Computed values

optB88-vdW predicts that HfZrSnSe₆ [P3m1, no. 156] (at 1.5 GPa) has a calculated band gap of 0.0 eV. hybrid DFT (HSE06) gives Mg₆Te₅Se [C2/m, no. 12] (+1.2% shear strain between [001] and [010]) a calculated band gap of 1.1 eV.